Computed values

Compound	Symmetry	System	experimental value	Functional	Remark	IP [eV]
boron monophosphide (BP)	-	2D form	-	PBEsol+D3(BJ)	-	5.16
CdZn2S3	I-4m2	(100) surface, 3.9 Å film	-	LDA	-	5.96
SiSn	Imm2	(100) surface, 4.2 Å film, hydrogen-capped	-	GGA-PBEsol	-	4.92
yttrium orthoniobate (YNbO₄)	P2/c, no. 13	(0 0 1) slab, 7.9 Å thick film	-	GGA-PBEsol	-	7.22
MgO₂Pb	P4mm, no. 99	2D form, 1 layer thick	-	PBE+D3(BJ)	doubtful	4.31
ordered Mg₀.₂₅Cd₀.₂₅Zn₀.₅S	Cm, no. 8	(0 1 0) slab, 5.9 Å thick film	-	r²SCAN	-	6.38
GaSb	-	(11-20) film, about 8 Å thick, with P for the outermost Sb	-	PBE+D4	-	5.23
ordered Mg₀.₅Zn₀.₅O	R-3m, no. 166	(10-10) slab, 3.5 Å thick film	-	LDA	-	5.97
sinoite (disilicon dinitride oxide)	-	(1 1 0) slab, 9.4 Å thick film	-	PBE+D3	-	6.68
BiI₂LaO₂	P4mm, no. 99	2D form, 1 layer thick	-	HSE06@PBE	doubtful	6.96
α-cristobalite-like carbon dioxide	P4₁2₁2, no. 92	(1 0 0) slab, 4.0 Å thick film	-	r²SCAN	-	8.39
ordered Hf₀.₅Zr₀.₅O₂	I4₁/a, no. 88	(1 1 0) slab, 7.1 Å thick film	-	HSE06@PBE	-	6.88
AlIn₂PSb₂	Cm, no. 8	(0 1 0) slab, 6.6 Å thick film	-	LDA	-	5.15
GaAl2P3	P3m1	(11-20) surface, 9.7 Å film	-	HSE06@PBE	-	6.07
ordered Ga₀.₂Al₀.₈As	I-4, no. 82	(1 0 0) slab, 9.0 Å thick film	-	GGA-PBEsol	-	4.93
antifluorite dipotassium monosulfide	-	(1 1 1) slab, 16.6 Å thick film	-	HSE06@PBE	-	3.99
ordered CdS₀.₅Se₀.₅	Pmn2₁, no. 31	(1 0 0) slab, 6.3 Å thick film	-	HSE06@PBE	-	6.50
monoclinic zirconium(IV) oxide	-	(0 1 0) slab, 10.5 Å thick film	-	HSE06@PBE	-	4.85
KF	Fm-3m	(110) surface, 20.6 Å film	KF (Fm-3m): ionisation energy = 10.44 eV (photoelectric threshold)	PBE+D3(BJ)	-	5.61
theta-Al2O3	C2/m	(001) surface, 21.9 Å film	-	LDA	-	6.97
As2Se3	-	sheet	-	GGA-PBE	-	5.09
Cd5S3Se2	R3m	(11-20) surface, 6.3 Å film	-	GGA-PBE	-	5.77
ordered PbSe₀.₈Te₀.₂	R-3m, no. 166	(11-20) slab, 8.7 Å thick film	-	GGA-PBEsol	-	4.76
ordered GaP₀.₅As₀.₅	Pmn2₁, no. 31	(1 0 0) slab, 3.9 Å thick film	-	HSE06@PBE	-	5.81